Computed values

[GGA-PBE] Hg3Bi2 [P-3m1, trigonal], same cell size and shape as Au3Bi2 (remark: doubtful): avg. 1NN shell distance (Hg site) = 3.092 Å